Computed values

Task: estimate the MACE-MPA-0 (machine-learned potential) result for Sr3GeO5 (P-43m).
Answer: volume 17.1 Å³ per atom

Task: estimate the PET-MAD-S 1.6 (machine-learned potential) result for SrMgSi (Pnma) (under uniaxial strain of +1% in the [100] direction).
Answer: volume 25.6 Å³ per atom